First-principles data

According to DFT (PBEsol), Eu2H3Cl in P-3m1 ((0001) biaxial strain, ε_∥ = +2.4%, ε_⊥ = 0) has a maximum site-projected spin moment of 6.674 μB, a strain-induced change in total energy of 6.503 meV atom⁻¹ and a mean biaxial stress (tension positive) of 2.782 GPa.

At the HSE06 hybrid DFT level, RuAlO3 in R-3 shows a maximum site-projected spin moment of 0.881 μB.

According to HSE12s, GdAG garnet has a maximum site-projected spin moment of 6.961 μB.

According to r2SCAN meta-GGA, Ta2VO6 in P42/mnm (+2% biaxial strain in the (001) plane) (remark: not the ground state) has a maximum site-projected spin moment of 2.458 μB, a 50th-percentile optical transition energy of 4.936 eV, a strain-induced change in total energy of 9.835 meV atom⁻¹ and a mean biaxial stress (tension positive) of 6.973 GPa.

At the DFT (PBEsol) level, Rb2MgMnF6 in Fm-3m (ferromagnetic (001) sheets with alternating magnetization) shows a maximum site-projected spin moment of 4.549 μB and a ΔE vs. FM start of -1.67 meV per Mn atom.

At the PBEsol+SOC level, sodium hexafluoroiridate(IV) (Na2IrF6) in P-31m (under an applied pressure of 15 GPa) shows a maximum site-projected spin moment of 0.226 μB and a max. abs. orbital moment on a single atom of 0.316 μB.

At the PBEsol+U level, LaMnSbO6 in P312 (-1% isotropic strain within the (0001) plane) shows a maximum site-projected spin moment of 3.016 μB.

At the PBEsol+U level, MnSO4 in Cmcm (-3.6% biaxial strain in the (001) plane, other dimensions held) shows a maximum site-projected spin moment of 4.676 μB. In experiments on unstrained MnSO4 (orthorhombic, Cmcm), the ordered moment is 4.8 μB (for Mn, 4.2 K).